Calculated properties

With r2SCAN, we obtain for tetragonal BeW2 in I4/mcm a shear modulus G of 171 GPa and a Young's modulus (Y) of 427 GPa. Calculations on cubic silver in P4132 with r2SCAN+rVV10 yield a shear modulus G of 23 GPa and a Young's modulus (Y) of 65 GPa. In the lab, Ag (Fm-3m) shows a shear modulus of 27 GPa (approximate) and a Young's modulus of 82.7 GPa (isotropic). With r2SCAN, we obtain for monoclinic TiHf3RbN5 in P21/m a shear modulus G of 105 GPa and a Young's modulus (Y) of 262 GPa. With r2SCAN, we obtain for orthorhombic AlMn4B5 in Cmcm a shear modulus G of 151 GPa and a Young's modulus (Y) of 345 GPa. Calculations on monoclinic Ti5HfN5 in C2/m with r2SCAN yield a shear modulus G of 142 GPa and a Young's modulus (Y) of 357 GPa. With r2SCAN, we obtain for rhombohedral PaDyO4 in R-3m a shear modulus G of 97 GPa and a Young's modulus (Y) of 251 GPa. With r2SCAN+rVV10, we obtain for triclinic HgBe7NiHf8Cs2Te8 in P1 a shear modulus G of 33 GPa and a Young's modulus (Y) of 80 GPa. Calculations on BeSc2Te4 in Pnma with r2SCAN+rVV10 yield a shear modulus G of 27 GPa and a Young's modulus (Y) of 69 GPa.